PET-OMat-S (machine-learned potential) predicts that Ni4Pt (R-3m) ((0001) in-plane biaxial strain of -1%) has a cell volume per atom of 11.9 Å³ per atom.
r2SCAN predicts that V3Ti5Si8 (Cmmm) has a cell volume per atom of 13.8 Å³ per atom.
PBE+D3(BJ) gives ordered CaCl1.5Br0.5 (P3m1) a cell volume per atom of 28.5 Å³ per atom.
PBEsol gives SnPbSSe (Pmm2) (-4.5% [001] uniaxial strain) a cell volume per atom of 25.9 Å³ per atom.